Calculated properties

With ωB97M-V//ωB97X-D3(BJ), we obtain for the gas-phase dissociative electron attachment e⁻ + SiMe(CF3) → Si(CF3)⁻ + CH3 (remark: not checked against measurements) a thermochemical onset at 0 K of 1.60 eV.
Calculations on the gas-phase dissociative electron attachment e⁻ + InCp → In⁻ + Cp with ωB97M-V//ωB97X-D3(BJ) (remark: not checked against measurements; an atom's spin-orbit lowering may be too small) yield a thermochemical onset at 0 K of 2.92 eV.
With PBE0-D3(BJ)//ωB97X-D3(BJ), we obtain for the reaction In(SiCl$_3$)Cl$_2$(g) + e⁻ → InCl$_2$⁻(g) + SiCl$_3$⁺(g) + e⁻ (remark: not checked against measurements) a thermochemical onset at 0 K of 7.17 eV.
With CCSD(T)//ωB97X-D3(BJ), we obtain for the gas-phase ion-pair formation e⁻ + CH2FCHF2 → CH2FCHF⁺ + F⁻ + e⁻ (parent molecule: 1,1,2-trifluoroethane) (remark: not checked against measurements) a thermochemical onset at 0 K of 10.25 eV.
Calculations on the NH$_3$⁺ + Rh⁻ ion-pair channel in gas-phase electron–Rh(NH$_3$) collisions with B2GP-PLYP-D3(BJ)//ωB97X-D3(BJ) (remark: not checked against measurements; an atom's spin-orbit lowering may be too small) yield a thermochemical onset at 0 K of 9.96 eV.
Calculations on the gas-phase dissociative ionization e⁻ + SH(NEt2) → S(NEt2) + H⁺ + 2 e⁻ with CCSD(T)//ωB97X-D3(BJ) (remark: not checked against measurements) yield a thermochemical onset at 0 K of 16.52 eV.
With r2SCAN-D4//ωB97X-D3(BJ), we obtain for formation of the OH⁺ fragment ion via e⁻ + Zn(OH) → Zn + OH⁺ + 2e⁻ in the gas phase (remark: not checked against measurements) a thermochemical onset at 0 K of 14.92 eV.
Calculations on the gas-phase DEA reaction TaCl$_4$I + e⁻ → TaCl$_3$I⁻ + Cl with ωB97M-V//ωB97X-D3(BJ) (remark: not checked against measurements) yield a thermochemical onset at 0 K of 1.32 eV.
With r2SCAN-D4//ωB97X-D3(BJ), we obtain for the gas-phase ion-pair formation e⁻ + Ru(allyl)I(CO)3 → RuI(CO)3⁻ + allyl⁺ + e⁻ (remark: not checked against measurements) a thermochemical onset at 0 K of 7.68 eV.
With r2SCAN-D4//ωB97X-D3(BJ), we obtain for the gas-phase ion-pair formation e⁻ + Al(iPr) → Al⁺ + iPr⁻ + e⁻ (remark: not checked against measurements) a thermochemical onset at 0 K of 8.84 eV.
Calculations on the gas-phase dissociative electron attachment e⁻ + GaMe2Cl → GaMeCl⁻ + CH3 with r2SCAN-D4//ωB97X-D3(BJ) (remark: not checked against measurements) yield a thermochemical onset at 0 K of 1.19 eV.
With ωB97M-V//ωB97X-D3(BJ), we obtain for the WHCl$_4$ + H⁺ + 2e⁻ channel in the electron ionization of gas-phase WH$_2$Cl$_4$ (remark: not checked against measurements) a thermochemical onset at 0 K of 15.32 eV.